Computed values

an isolated neutral Kr–Hg atom pair (lowest-energy electronic solution found, classical scattering integral over the repulsive part of the pair potential, Hg impact on Kr at rest, energy as E_lab) was studied in scalar-relativistic r2SCAN (remark: not checked against measurements), where its nuclear stopping cross section per target atom at a projectile energy of 339 eV equals 751 eV Å², its nuclear stopping cross section per target atom at a projectile energy of 1018 eV equals 1440 eV Å², its nuclear stopping cross section per target atom at a projectile energy of 3394 eV equals 2740 eV Å² and its nuclear stopping cross section per target atom at a projectile energy of 10181 eV equals 4490 eV Å².

Within DD-PBE0, an O vacancy occupied by a single H atom in amorphous In-Ga-Zn-O (In:Ga:Zn = 2:1:1) (EF at the CBM, chemical potentials referenced to ½O2 and ½H2) (remark: a learned potential made the glass; not checked against measurements; some of its traps are shallow in r2SCAN, and may ionise in a larger cell) is found to have a std. dev. of formation energy over sites, q = -1 of 0.51 eV.

The reaction Ru(dmbd)(CO)3 → Ru(CO)3* + dmbd* (Ru(dmbd)(CO)3 = tricarbonyl(2,3-dimethylbutadiene)ruthenium) at a full inhibitor layer of butylphosphonic acid (bound by BuPO3H2 → PC4H10O3* + ½ H2; 5.4 per nm²) on bare copper(111) (slab cell with a surface area of 1.48 nm²) was studied in r2SCAN+rVV10 (remark: not checked against measurements; a surface atom is drawn up, over an unknown barrier; its electronic state is in doubt; the top may be a constrained point on the way into the layer), where its transition-state energy referenced to the reactants at infinite separation equals 3.40 eV.

A Ta atom occupying an Al lattice site (TaAl) in sapphire (Al2O3) (most favourable atomic arrangement for each defect charge) was studied in HSE06 (remark: not checked against measurements), where its (0/+) charge transition level above the VBM equals 5.53 eV, its linear pressure coefficient of ε(+1/0) − E_VBM equals 7 meV/GPa and its ∂(E_CBM − ε(+1/0))/∂P equals 44 meV/GPa.

A surface Ru atom (bonded to 9 Ru, and to 2 C of the adsorbate; 0.2 Å above the adsorbate-free surface's top heavy atom) beside reacted tricarbonyl(1,3-cyclohexadiene)ruthenium (split into C8H8O2Ru (on Ru) and CO (on Ru)) on clean (0001) surface of ruthenium (0.99 nm⁻² coverage) was studied in RPBE ΔSCF on r2SCAN+rVV10 geometries (remark: its lab check passed, but had no case like this; other products may be lower), where its EB(Ru 3d5/2) (EF = 0, calibrated to one experimental line) equals 279.77 eV and its Ru 3d5/2 chemical shift referenced to the substrate's own Ru 3d5/2 line equals -0.22 eV.

the gas-phase dissociative ionization e⁻ + TaF4(OiPr) → TaF4 + OiPr⁺ (rearranged) + 2 e⁻ was studied in r2SCAN-D4//ωB97X-D3(BJ) (remark: not checked against measurements), where its thermochemical threshold at 0 K equals 10.32 eV.

Within HSE06 on r2SCAN+rVV10 geometries, antipolar Pbca-Hf0.5Zr0.5O2 with 12.5% of the host cations replaced by silicon (zero pressure, one Hf14Zr14Si4O64 SQS) (remark: not checked against measurements) is found to have a calculated energy gap (counting any defect levels) of 5.19 eV.

The reaction AsH3(g) → AsH2* + H* (dissociative adsorption; AsH2 goes to the Si atom and H to the Ge atom) at the two atoms of one dimer (bare Si and bare Ge) on bare Si0.75Ge0.25(001)-2×1 surface, epitaxially strained to silicon (−1.0%) (lateral cell area of 2.36 nm²) was studied in RPBE//r2SCAN+rVV10 (remark: r2SCAN+rVV10 missed its lab check on barriers; one random arrangement of the alloy), where its Ea (relative to the adsorbed state) equals 0.69 eV, its apparent barrier referenced to separated reactants equals 0.30 eV and its backward reaction barrier equals 1.60 eV.

Within r²SCAN, wurtzite BeO containing 50 at.% magnesium relative to total cations (zero stress, single Be24Mg24O48 SQS, monodomain state) (remark: not checked against measurements) is found to have a piezoelectric coefficient d33 of 23.5 pm/V, a piezoelectric coefficient d31 of -9.4 pm/V, a piezoelectric coefficient d15 of -2.2 pm/V and a d33,f of a substrate-clamped film along the c axis of 11.97 pm/V.

Ge-H scission by H2O (aq., Ge(SiH3)3-H cluster for SiGe) (direct mechanism in pure water, no adduct, 3 extra explicit H2O) was studied in ωB97M-V/SMD//B3LYP-D4 (remark: this method missed its lab check), where its Gibbs free energy of association of the separated reactants into the reactant complex at 25 °C equals 19.8 kJ/mol, its Gibbs energy of the activated complex minus that of the isolated reactants at 25 °C (Ge–O formation and Ge–H rupture with transfer of hydrogen) equals 196.5 kJ/mol and its G_rel of the product complex (25 °C, reference: infinitely separated reactants) equals 34.7 kJ/mol.

Within LAK on r2SCAN geometries, an O atom (bonded to 4 In; 3.06 Å from the defect) at an O vacancy (charge 0; the missing O was bonded to 4 In; nearest metals In at 1.8 Å, In at 2.0 Å, In at 2.6 Å, In at 3.0 Å and In at 3.7 Å) in In2O3 (amorphous) (remark: such values missed their lab check; a learned potential made the glass; it may ionize in a larger cell) is found to have an electric quadrupole coupling constant C_Q of the O-17 nucleus of -2.83 MHz.

Within rev-vdW-DF2//r2SCAN+rVV10, the etch step (*Si)2(*SiH)SiF + HCl(g) → (*Si)(*SiH)SiClF + *SiH (HCl breaking the Si-Si back bond) on dimer-reconstructed Si(100)-(2×1) surface with each dimer atom capped by one H (A = 1.18 nm² per surface cell) (remark: r2SCAN+rVV10 missed its lab check on barriers) is found to have an activation energy Ea, referenced to the adsorbed state of 1.25 eV, an energy of the TS referenced to the separated reactants of 1.00 eV, a backward reaction barrier of 1.39 eV and an overall activation barrier (maximum energy increase from any state to a subsequent one) of 1.25 eV.

one Sb atom dissolved in the fluorosilicate dielectric (SiOF) with 7% F (+2 charge state, Fermi level at the middle of the gap, averaged over supercells using the most stable site in each) was studied in HSE06 on r2SCAN geometries (remark: not checked against measurements; the glass is a bond-switching model), where its formation energy with μ_Sb set to the energy of an isolated Sb atom equals 2.12 eV.

A C atom (bonded to 3 H and C) of intact adsorbed EtSH on clean c-TaN(100) with a distorted structure (0.65 nm⁻² coverage) was studied in RPBE ΔSCF on r2SCAN+rVV10 geometries (remark: not checked against measurements; the thin slab distorts; the surface is metastable, as it has a lower form; the slab is probably too thin, so it may be 0.4 eV off; a charge-transfer final state, so the main line may lie higher), where its core-level C 1s binding-energy shift (relative to C bonded to 3 H and C in gaseous EtSH, after adding the adsorbate-free surface's work function) equals -1.16 eV.

Within ωB97M-V//ωB97X-D3(BJ), gaseous Ga(CF3)2 (name: bis(trifluoromethyl)gallium) is found to have a r_rms of the extra electron's orbital in the relaxed anion of 1.9 Å.

Within HSE06, the C_O substitutional defect in the TiN(001)/m-HfO2(010)/TiN(001) heterostructure with 7.5 O/nm² in excess (1.0 angstrom from the electrode's outer atomic plane at interface no. 1, bonding partners 1 Hf and 1 Ti, 9.4×10¹³ per square centimetre) (remark: one site in one model; the defect moves or rebonds away from this site; only its sign was checked against measurements) is found to have an electron Schottky barrier shift (positive if the effective work function rises) of -0.11 eV.